NbSi2 (P6_222), freestanding 0.48-nm-diameter nanowire oriented along the [2-1-10] direction, 6 atoms per unit cell, composition Nb2Si4, T = 300 K, transport along the wire axis
functional: PBEsol on rescaled r2SCAN geometries
remark: not checked against measurements; partly reconstructed from the ideal cut; gapped, so only thermal carriers conduct and the value is very unsure
ballistic conductance: 0.214 G₀
ballistic electrical conductance divided by cross-section area: 0.0915 ×10¹⁵ S/m²
ratio of ballistic conductance per cross-sectional area to that of the bulk: 0.254
σ/σ_bulk (same constant τ): 0.180

TiSi2 (Fddd), freestanding 0.44-nm-diameter nanowire oriented along the [010] direction, a shortest and c longest, Ti3Si6 per period, 9 atoms in total, 300 K, current parallel to the wire
functional: PBEsol on rescaled r2SCAN geometries
remark: not checked against measurements; partly reconstructed from the ideal cut; gapped, so only thermal carriers conduct and the value is very unsure
ballistic conductance: 0.0062 G₀
ballistic electrical conductance divided by cross-section area: 0.0032 ×10¹⁵ S/m²
ratio of ballistic conductance per cross-sectional area to that of the bulk: 0.0053
σ/σ_bulk (same constant τ): 0.0009

PtAl (P213), free-standing 0.95 nm diameter [110] nanowire, 34 atoms per repeat, as Al17Pt17, 300 K, current along the wire
functional: r2SCAN
remark: not checked against measurements; partly reconstructed from the ideal cut; very sensitive to the Fermi level
conductance in the ballistic limit (Fermi energy shifted by -0.2 eV): 2.31 G₀
conductance in the ballistic limit (Fermi energy shifted by -0.1 eV): 1.85 G₀
conductance in the ballistic limit (Fermi energy shifted by +0.1 eV): 2.23 G₀
conductance in the ballistic limit (Fermi energy shifted by +0.2 eV): 1.71 G₀

RhAl (Pm-3m), free-standing 0.49 nm diameter [110] nanowire, 6 atoms per repeat, as Al3Rh3, 300 K, current along the wire
functional: PBEsol on rescaled r2SCAN geometries
remark: not checked against measurements
conductance in the ballistic limit (Fermi energy shifted by -0.2 eV): 2.90 G₀
conductance in the ballistic limit (Fermi energy shifted by -0.1 eV): 1.39 G₀
conductance in the ballistic limit (Fermi energy shifted by +0.1 eV): 0.946 G₀
conductance in the ballistic limit (Fermi energy shifted by +0.2 eV): 2.57 G₀

Os (P6_3/mmc), freestanding 0.96-nm-diameter nanowire oriented along the [2-1-10] direction, 14 atoms per unit cell, T = 300 K, transport along the wire axis
functional: r2SCAN
remark: not checked against measurements; magnetic here, unlike the bulk, perhaps spuriously; functionals differ widely on its moments; another spin state competes
ballistic conductance: 14.8 G₀
ballistic electrical conductance divided by cross-section area: 1.59 ×10¹⁵ S/m²
ratio of ballistic conductance per cross-sectional area to that of the bulk: 1.36
σ/σ_bulk (same constant τ): 0.838
G↑/(G↑ + G↓) in the ballistic limit (↑ = majority spin): 51 %

NiAl (Pm-3m), freestanding 0.91-nm-diameter nanowire oriented along the [100] direction, 16 atoms per unit cell, composition Al8Ni8, T = 300 K, transport along the wire axis
functional: r2SCAN
remark: not checked against measurements; magnetic here, unlike the bulk, perhaps spuriously; functionals differ widely on its moments
conductance in the ballistic limit (Fermi energy shifted by -0.2 eV): 9.29 G₀
conductance in the ballistic limit (Fermi energy shifted by -0.1 eV): 10.2 G₀
conductance in the ballistic limit (Fermi energy shifted by +0.1 eV): 7.61 G₀
conductance in the ballistic limit (Fermi energy shifted by +0.2 eV): 7.77 G₀

TiSi (Pnma), freestanding 0.48-nm-diameter nanowire oriented along the [001] direction, 6 atoms per unit cell, composition Ti3Si3, T = 300 K, transport along the wire axis
functional: PBEsol on rescaled r2SCAN geometries
remark: not checked against measurements; partly reconstructed from the ideal cut; functionals differ widely on its moments
conductance in the ballistic limit (Fermi energy shifted by -0.2 eV): 2.20 G₀
conductance in the ballistic limit (Fermi energy shifted by -0.1 eV): 2.03 G₀
conductance in the ballistic limit (Fermi energy shifted by +0.1 eV): 1.99 G₀
conductance in the ballistic limit (Fermi energy shifted by +0.2 eV): 1.98 G₀

W (Im-3m), free-standing 0.43 nm diameter [110] nanowire, 4 atoms per repeat, 300 K, current along the wire
functional: r2SCAN
remark: not checked against measurements
conductance in the ballistic limit (Fermi energy shifted by -0.2 eV): 3.01 G₀
conductance in the ballistic limit (Fermi energy shifted by -0.1 eV): 3.00 G₀
conductance in the ballistic limit (Fermi energy shifted by +0.1 eV): 2.99 G₀
conductance in the ballistic limit (Fermi energy shifted by +0.2 eV): 2.95 G₀

Ru (P6_3/mmc), freestanding 0.44-nm-diameter nanowire oriented along the [2-1-10] direction, 3 atoms per unit cell, T = 300 K, transport along the wire axis
functional: PBEsol on rescaled r2SCAN geometries
remark: not checked against measurements
conductance in the ballistic limit (Fermi energy shifted by -0.2 eV): 3.90 G₀
conductance in the ballistic limit (Fermi energy shifted by -0.1 eV): 2.93 G₀
conductance in the ballistic limit (Fermi energy shifted by +0.1 eV): 3.70 G₀
conductance in the ballistic limit (Fermi energy shifted by +0.2 eV): 5.03 G₀

Ir (Fm-3m), freestanding 0.92-nm-diameter nanowire oriented along the [111] direction, 31 atoms per unit cell, T = 300 K, transport along the wire axis
functional: RPBE on rescaled r2SCAN geometries
remark: not checked against measurements; a lower magnetic state may have been missed; functionals differ widely on its moments
conductance in the ballistic limit (Fermi energy shifted by -0.2 eV): 7.27 G₀
conductance in the ballistic limit (Fermi energy shifted by -0.1 eV): 5.57 G₀
conductance in the ballistic limit (Fermi energy shifted by +0.1 eV): 7.58 G₀
conductance in the ballistic limit (Fermi energy shifted by +0.2 eV): 8.89 G₀

Pt (Fm-3m), free-standing 1.25 nm diameter [111] nanowire, 55 atoms per repeat, 300 K, current along the wire
functional: RPBE on rescaled PBEsol geometries
remark: not checked against measurements
conductance in the ballistic limit (Fermi energy shifted by -0.2 eV): 10.7 G₀
conductance in the ballistic limit (Fermi energy shifted by -0.1 eV): 9.02 G₀
conductance in the ballistic limit (Fermi energy shifted by +0.1 eV): 7.98 G₀
conductance in the ballistic limit (Fermi energy shifted by +0.2 eV): 6.95 G₀

MoP (P-6m2), freestanding 0.59-nm-diameter nanowire oriented along the [0001] direction, 6 atoms per unit cell, composition Mo3P3, T = 300 K, transport along the wire axis
functional: RPBE on rescaled r2SCAN geometries
remark: not checked against measurements; very sensitive to the Fermi level
conductance in the ballistic limit (Fermi energy shifted by -0.2 eV): 1.00 G₀
conductance in the ballistic limit (Fermi energy shifted by -0.1 eV): 1.00 G₀
conductance in the ballistic limit (Fermi energy shifted by +0.1 eV): 2.15 G₀
conductance in the ballistic limit (Fermi energy shifted by +0.2 eV): 2.32 G₀

Ag (Fm-3m), freestanding 0.57-nm-diameter nanowire oriented along the [100] direction, 6 atoms per unit cell, T = 300 K, transport along the wire axis
functional: PBEsol + non-self-consistent spin-orbit coupling on rescaled r2SCAN geometries
remark: not checked against measurements; very sensitive to the Fermi level
ballistic conductance: 2.27 G₀
ballistic electrical conductance divided by cross-section area: 0.713 ×10¹⁵ S/m²
ratio of ballistic conductance per cross-sectional area to that of the bulk: 0.820
σ/σ_bulk (same constant τ): 0.644

NbAs (I41md), free-standing 0.62 nm diameter [100] nanowire, 6 atoms per repeat, as Nb3As3, 300 K, current along the wire
functional: RPBE on rescaled r2SCAN geometries
remark: not checked against measurements
conductance in the ballistic limit (Fermi energy shifted by -0.2 eV): 4.98 G₀
conductance in the ballistic limit (Fermi energy shifted by -0.1 eV): 4.90 G₀
conductance in the ballistic limit (Fermi energy shifted by +0.1 eV): 4.97 G₀
conductance in the ballistic limit (Fermi energy shifted by +0.2 eV): 4.52 G₀

TiAl (P4/mmm), freestanding 0.76-nm-diameter nanowire oriented along the [110] direction, indices of the four-atom cell, 8 atoms per repeat, as Al4Ti4, 300 K, current along the wire
functional: RPBE on rescaled r2SCAN geometries
remark: not checked against measurements
ballistic conductance: 5.19 G₀
ballistic electrical conductance divided by cross-section area: 0.860 ×10¹⁵ S/m²
ratio of ballistic conductance per cross-sectional area to that of the bulk: 1.02
σ/σ_bulk (same constant τ): 0.846
G↑/(G↑ + G↓) in the ballistic limit (↑ = majority spin): 66 %

Ta (Im-3m), freestanding 0.46-nm-diameter nanowire oriented along the [100] direction, 3 atoms per unit cell, T = 300 K, transport along the wire axis
functional: r2SCAN
remark: not checked against measurements; magnetic here, unlike the bulk, perhaps spuriously; functionals differ widely on its moments; another spin state competes
conductance in the ballistic limit (Fermi energy shifted by -0.2 eV): 2.56 G₀
conductance in the ballistic limit (Fermi energy shifted by -0.1 eV): 2.35 G₀
conductance in the ballistic limit (Fermi energy shifted by +0.1 eV): 1.67 G₀
conductance in the ballistic limit (Fermi energy shifted by +0.2 eV): 1.51 G₀